First-principles data

Calculations on tetragonal TaLiN2 [I-42d] with DFT-HSE06 yield a θ_D^el of 366.4 K.

With MS2, we obtain for hexagonal SrNaCO3F [P-6m2] an electron effective mass of 0.67 m₀.